First-principles data

Calculations on Cs2SCl6 (Fm-3m) with PET-OMAD-S (machine-learned potential) yield a longitudinal acoustic velocity (polycrystalline average) of 2.872 km/s, a polycrystalline transverse sound velocity of 1.824 km/s and an elastic Debye temperature θD of 193.9 K.